Computed values

Calculations on titanium vanadium carbide (Ti3VC3) in Cmcm, orthorhombic with BLYP yield an electronic density of states near the Fermi level (within about 0.4 eV) of 0.468 states/eV per atom.

With DFT (r2SCAN), we obtain for V2CoPd9 intermetallic in P4/mmm, tetragonal an electronic density of states near the Fermi level (within about 0.4 eV) of 0.971 states/eV per atom, an electron spin polarization in an energy window around EF of 24.63 % and a max. atomic spin moment ms of 2.305 μB.

Calculations on Cu2Fe2O5S2Sr3 in I4/mmm, tetragonal (+2% biaxial strain parallel to (001)) with DFT (r2SCAN) yield an electronic density of states near the Fermi level (within about 0.4 eV) of 0.226 states/eV per atom, an electron spin polarization in an energy window around EF of -43.50 %, a max. atomic spin moment ms of 3.967 μB, a strain-induced change in total energy of 7.925 meV per atom and a mean biaxial stress (tension positive) of 4.308 GPa.

With SG4, we obtain for V9MoW intermetallic in Cm, monoclinic (under 3 GPa) an electronic density of states near the Fermi level (within about 0.4 eV) of 1.341 states/eV per atom.